{"compound": "LaCu2Sb2O4S2", "space_group": "I4/mmm", "method": "r2SCAN+rVV10", "net magnetization [μB per atom]": 0.00}
{"compound": "hexagonal Sc3Ru2RhGa3", "space_group": "P-62m", "method": "r²SCAN", "average Bader volume of Sc [Å³]": 10.6, "average Bader volume of Ru [Å³]": 23.5, "average Bader volume of Rh [Å³]": 20.5, "average Bader volume of Ga [Å³]": 16.5}
{"compound": "rhombohedral K4Ac3PuS8", "space_group": "R-3m", "method": "r2SCAN+rVV10", "ΔE_hull [meV atom⁻¹]": 11, "E_coh [eV per atom]": 4.85, "theoretical density [g/cm³]": 4.67, "SOC-corrected formation energy [eV per atom]": -2.120}
{"compound": "La3FeSb", "space_group": "Pm-3m", "method": "r2SCAN+rVV10", "ħω_p [eV]": 4.79, "Fermi-surface rms average of vF [×10⁵ m/s]": 6.02, "product of resistivity and mean free path [×10⁻¹⁶ Ω m²]": 13.2}
{"compound": "monoclinic MgIr2Cu", "space_group": "C2/m", "method": "r²SCAN", "rigidity modulus [GPa]": 76.0, "Young modulus [GPa]": 202, "Poisson ratio": 0.33, "theoretical density [g/cm³]": 13.9, "bulk modulus of elasticity [GPa]": 197, "universal anisotropy index A^U": 1.8}
{"compound": "orthorhombic AgZnGa2", "space_group": "Pmna", "method": "r²SCAN", "imaginary part of the interband dielectric function at 0.5 eV": 52, "imaginary part of the interband dielectric function at 0.75 eV": 54, "imaginary part of the interband dielectric function at 1 eV": 53, "imaginary part of the interband dielectric function at 1.25 eV": 44, "imaginary part of the interband dielectric function at 1.5 eV": 58, "imaginary part of the interband dielectric function at 2 eV": 28}
{"compound": "cubic WRu3", "space_group": "Pm-3m", "method": "r²SCAN", "EFG Vzz (W) [×10²¹ V/m²]": 0.00, "EFG Vzz (Ru) [×10²¹ V/m²]": 0.74, "η of the EFG at Ru": 0.00, "Ru NQCC (absolute value) [MHz]": 8.18, "highest Ru NQR frequency [MHz]": 2.45}
{"compound": "tetragonal CoPd9Au2", "space_group": "P4/mmm", "method": "r²SCAN", "mean atomic volume [Å3/atom]": 15.1}